First-principles data

With TASK, we obtain for a near-interface O vacancy in a-Al$_{2}$O$_{3}$/β-Ga$_{2}$O$_{3}$($\bar{2}$01) (1.4 Å into the amorphous Al2O3 from interface 1, at a site bonded to 3 Al) (remark: one site in one model; a metastable level in HSE06; a lower structure may be missing; the same calculation in HSE06 missed its lab check) a Fermi-level position of the +2/+1 charge-state crossover above the β-Ga$_{2}$O$_{3}$ VBM of 3.59 eV.
With r²SCAN molecular dynamics, we obtain for the Ga PKA in GaSb (F$\bar{4}$3m) (bonded to 4 Sb, 144-atom cell at 0 K, kicked along [0.27 -0.77 1], 48° from pointing at a bonded neighbour, on a line that passes 1.1 Å from the Ga atom 4.2 Å ahead, one trajectory after a recoil of 7.57 eV) a potential energy relative to the perfect crystal at 5.19 fs of 0.20 eV, a potential energy relative to the perfect crystal at 7.68 fs of 0.41 eV, a potential energy relative to the perfect crystal at 12.78 fs of 0.99 eV, a potential energy relative to the perfect crystal at 18.13 fs of 1.67 eV, a potential energy relative to the perfect crystal at 26.81 fs of 2.37 eV and a potential energy relative to the perfect crystal at 39.38 fs of 2.48 eV.
With DFT-HSE06, we obtain for antimony at an interstitial site in rhombohedral perovskite AlLaO$_{3}$ (in the lowest form on its migration path) (remark: rough, as the host's stress is far from linear; a rival form or path lies close; not checked against measurements) a minimum eigenvalue of the elastic dipole tensor P(q = +3), electron chemical potential at the VBM (positive for a defect that expands the host) of 32.5 eV, an intermediate principal double-force moment of the defect (elastic dipole, positive = expansive), charge +3, Fermi level at the top of the valence band of 34.2 eV and a largest elastic dipole eigenvalue at charge +3, Fermi energy at the valence-band maximum (positive if the lattice expands) of 59.1 eV.
Calculations on an O atom (bonded to 1 C at 1.26 Å and 1 Si at 1.74 Å with an angle of 134°; bonded to the added C; 1.2 Å into the amorphous SiO2 from the interface) at interstitial C (charge 0; 1.1 Å into the amorphous SiO2 from the interface) in a stack of SiO$_{2}$-covered 4H-SiC(1$\bar{1}$00) with r²SCAN ΔSCF on HSE06 geometries (remark: atoms' shifts narrowly missed their lab check; one small model of the interface) yield an O 1s chemical shift relative to the same atom in the absence of the defect of 1.68 eV.
Calculations on the Mg_Co defect 3.8 Å beneath the Co/Si-terminated (110) surface of CoSi$_{2}$ with rev-vdW-DF2 (remark: this method missed its lab check on pure metals) yield a Mg-for-Co substitutional energy E$_{subst}$ (reference states: pure solid Mg, pure ferromagnetic solid Co) of 3.18 eV.
With HSE06 on r²SCAN geometries, we obtain for an O atom (bonded to 2 Ga and 2 Zn; 3.86 Å from the defect) at interstitial H (charge +1; as a hydroxyl; nearest metals Zn at 2.3 Å, Zn at 2.4 Å, Zn at 2.6 Å, In at 2.8 Å and Zn at 3.0 Å) in amorphous In-Ga-Zn oxide (In:Ga:Zn = 5:1:3) (remark: such values missed their lab check; a learned potential made the glass) a ¹⁷O NMR quadrupolar coupling parameter C_Q of 1.62 MHz.
Calculations on Pd2 on S-deficient monolayer MoS$_{2}$ (freestanding, one S vacancy per 16 top S sites) (lowest flat-lying form) with r²SCAN+rVV10 (remark: the flat form isn't level) yield a minimum Pd-Pd interatomic distance in the cluster of 2.70 Å, a d$_{min}$ to surface S of 2.30 Å, a q$_{B}$(cluster) of -0.05 e, a cluster net spin magnetic moment from Hirshfeld analysis of 0.0 Bohr magnetons and a cluster/support interaction energy with the isolated cluster kept at its adsorbed geometry (positive for attraction) of 5.91 eV.
Calculations on Mg on Si's site in 3C-SiC (F-43m) (net spin 3 μB at charge +1 and 2 μB at charge 0) with HISS (remark: such values missed their lab check) yield a Franck–Condon shift d$_{FC}$ in charge state +1, from the geometry of charge state 0 of 0.41 eV, a S$_{HR}$ in charge state +1, from the geometry of charge state 0 of 6.3, an accepting-mode phonon energy ħΩ for charge state +1, along the +1/0 configuration coordinate of 58 meV, a Franck–Condon shift d$_{FC}$ in charge state 0, from the geometry of charge state +1 of 0.46 eV, a S$_{HR}$ in charge state 0, from the geometry of charge state +1 of 6.4 and an accepting-mode phonon energy ħΩ for charge state 0, along the +1/0 configuration coordinate of 66 meV.